WTi<sub>2</sub>Ge<sub>3</sub> [Amm2]
functional: TASK
D(E) averaged from about 0.2 eV below to about 0.2 eV above E<sub>F</sub>: 0.420 states/eV per atom